Computed values

| crystal | system | theory | remark | clamped-film piezoelectric coefficient d33,f along the film normal [pm/V] |
|---|---|---|---|---|
| wurtzite AlN alloyed with Sc at 27.1% of the cation sites | (0001) film at +1% biaxial strain, one quasi-random Al35Sc13N48 cell, single domain | PBEsol | not checked against measurements | 14.41 |
| zinc- and hafnium-codoped wurtzite AlN, with 8.33% and 8.33% of cation sites occupied, respectively | (0001) film at -3% biaxial strain, one quasi-random Al40Zn4Hf4N48 cell, single domain | r²SCAN+rVV10 | this method missed its lab check | 3.08 |
| wurtzite Al0.75Sc0.25N with O on 6.25% of the anion sites and compensating vacancies on 2.08% of the cation sites | (0001) film at -3% biaxial strain, one quasi-random Al35Sc12N45O3 cell, single domain | r²SCAN+rVV10 | this method missed its lab check | 4.10 |
| polar orthorhombic (Pca21) ZrO2 with Mg on 3.12% of the cation sites and compensating vacancies on 1.56% of the O sites | (001) film at -3% biaxial strain, one quasi-random Zr31MgO63 cell, single domain, axis 1 the long one and 3 along the polarization as counted from fluorite | LDA | not checked against measurements; functionals disagree widely | -1.18 |